DFT results

| Formula | Space group | Theory | Theoretical E_g (direct) [eV] |
|---|---|---|---|
| MgAg6Cl8 | Fm-3m, No. 225 | PBE0@PBE | 3.407 |